Computed values

Task: estimate the HSE06+D3(BJ) result for NbSSe (space group R3m).
Answer: mean atomic volume 19 Å³ per atom